crystal	symmetry	system	method	remark	result
LaMn₂BSi₂	P4/mmm	Sn-for-Si substitution, 1-in-8 replacement	DFT-HSE06	-	density of electronic states g(E) within roughly 0.4 eV on either side of the Fermi level 0.239 states/eV per atom; spin polarization near the Fermi level 45.71 %; net spin magnetisation per cell 8.966 μB; maximum local spin moment 1.489 μB
WTi2VO8	Cmmm	-	r2SCAN+D3(BJ)	not the ground state	density of electronic states g(E) within roughly 0.4 eV on either side of the Fermi level 0.333 states/eV per atom; spin polarization near the Fermi level 57.53 %; maximum local spin moment 1.807 μB
intermetallic Y₂Au	Pnma	(001)-oriented surface, 13.3 Å thick layer	PET-OMAD-S (machine-learned potential)	-	specific surface energy 1.03 J/m2
Mo₃VSe₇Te	P3m1	-	DFT (LDA)	-	density of electronic states g(E) within roughly 0.4 eV on either side of the Fermi level 0.302 states/eV per atom; maximum local spin moment 0.000 μB; spin polarization near the Fermi level -4.87 %
MgYPd₅P₂ (magnesium yttrium palladium phosphide)	P4/mmm	Co-for-Pd substitution (14-fold site), 1-in-20 replacement	DFT-PBEsol	-	density of electronic states g(E) within roughly 0.4 eV on either side of the Fermi level 0.365 states/eV per atom; spin polarization near the Fermi level -24.92 %; net spin magnetisation per cell 0.682 μB; maximum local spin moment 1.058 μB
Sn₃Ge₂S₅Se₅	P1	P-for-S substitution (site 2 of 5), 1-in-10 replacement	MACE-MPA-0+D3(BJ) (machine-learned potential)	-	ΔE_sub 1.64 eV
ordered GeS₀.₅Te₀.₅	P2₁/m	(100)-oriented surface, 17.3 Å thick layer	DFT-PBEsol	-	ionization potential 4.41 eV
intermetallic Sc₄IrZn₃	P4/mmm	-	vdW-DF-C09	-	density of electronic states g(E) within roughly 0.4 eV on either side of the Fermi level 0.642 states/eV per atom
Hf₂ZrNbN₄ (hafnium zirconium niobium nitride)	P-6m2	(11-20)-oriented surface, 7.7 Å thick layer	DFT-HSE06	-	electron work function 4.02 eV
HfCoSi (hafnium cobalt silicide)	Pnma	(010)-oriented surface, 3.8 Å thick layer	vdW-DF-C09	doubtful: it includes the strain energy of another functional's geometry	specific surface energy 2.91 J/m2
intermetallic HfAuCu₄	F-43m	Nb-for-Hf substitution, 1-in-4 replacement	HISS	-	density of electronic states g(E) within roughly 0.4 eV on either side of the Fermi level 0.329 states/eV per atom
ordered K₁.₅Na₁.₅Bi	P3m1	(11-20)-oriented surface, 5.6 Å thick layer	DFT-PBEsol	-	specific surface energy 0.24 J/m2
Ba3La6Co2Cu	P-31m	-	DFT-PBEsol	-	transverse elastic wave velocity in the polycrystal 1.187 km s⁻¹; θ_D^el 120.8 K
HgFeC₄N₄S₄	I-4	Br-for-S substitution, 1-in-8 replacement	PBEsol+DMFT	-	maximum dynamically screened moment of a d shell in the paramagnetic state 3.658 μB; max. d-shell μ_inst 3.726 μB
In₆GaAlN₈ (indium gallium aluminum nitride)	Pm	neutral N vacancy (site 8 of 8), supercell size: 32 atoms, reference: pure elements	DFT-PBEsol	-	defect formation energy 1.43 eV
Cs2AuMnBr6	I4/mmm	-	DFT-r2SCAN	-	hole effective mass m_h* harmonically averaged over directions 0.260 m_e; maximum local spin moment 4.024 μB
Cu₂Ru₃O₈ (copper ruthenium oxide)	C2/m	(100)-oriented surface, 9.4 Å thick layer	r2SCAN+rVV10	-	theoretical VBM–CBM gap 0.00 eV
CaAs2	P21/m	-	vdW-DF2	-	average volume per atom 25.5 Å³ per atom
Cs2AgPbBr3Cl3	Fmm2	-	DFT-PBEsol	-	heat of formation -1.30 eV/atom
intermetallic Sr₃Pd₃GaSn₂	Amm2	-	DFT-PBEsol	doubtful	density of electronic states g(E) within roughly 0.4 eV on either side of the Fermi level 0.467 states/eV per atom; enthalpy of mixing ΔH_mix from the P-62m end members SrPdGa and SrPdSn 4.362 meV per atom
Rb2AgNbS4	Fddd	(100) surface, 4.4 Å film	DFT-r2SCAN	-	electron work function 3.49 eV
Sr₂ZrTiO₆ (strontium zirconium titanium oxide)	C2/m	neutral Ti antisite on the Sr site, supercell size: 30 atoms, reference: pure elements	r2SCAN+rVV10	doubtful: it includes the strain energy of another functional's geometry	defect formation energy 3.64 eV
Ti₆CoSe₂ (titanium cobalt selenide)	P31m	-	PBEsol+DMFT	-	maximum dynamically screened moment of a d shell in the paramagnetic state 0.161 μB; max. d-shell μ_inst 1.651 μB
Nb₂Pd₉Sb (niobium palladium antimonide)	P4/mmm	neutral Nb vacancy, supercell size: 24 atoms, reference: pure elements	PET-MAD-S 1.6 (machine-learned potential)	-	defect formation energy 0.71 eV
FeCoHfSi₂ (iron cobalt hafnium silicide)	I-4m2	(100)-oriented surface, 7.5 Å thick layer	BLYP	-	density of electronic states g(E) within roughly 0.2 eV on either side of the Fermi level 0.782 states/eV per atom
K₂AgSb (potassium silver antimonide)	Cmcm	Se-for-Sb substitution, 12.5% Se doping	r2SCAN50	doubtful	net spin magnetisation per cell 1 μB
Ag2Cu3Al8	Cmmm	In substituting for Ag, 1 in 4	DFT-HSE06	-	density of electronic states g(E) within roughly 0.4 eV on either side of the Fermi level 0.245 states/eV per atom
Zr3AlN	Cmcm	Hf substituting for Zr (14-fold site), 16.7% Hf	OFR2	-	density of electronic states g(E) within roughly 0.4 eV on either side of the Fermi level 0.574 states/eV per atom
BaLaAgS3	C2/m	neutral Ba-on-La antisite, 36-atom cell, from the pure elements	r2SCAN+D3(BJ)	-	defect formation energy 2.27 eV
PdCr₂Te₄ (palladium chromium telluride)	I4₁/amd	-	HSE12s	-	maximum local spin moment 3.413 μB
intermetallic Sr₂FePtSn₆	Amm2	-	BEEF-vdW	-	theoretical VBM–CBM gap 0.00 eV
CsCrTe2	R-3m	-	SevenNet-0 (machine-learned potential)	without LO-TO splitting	ω_max(Γ) 190 cm^-1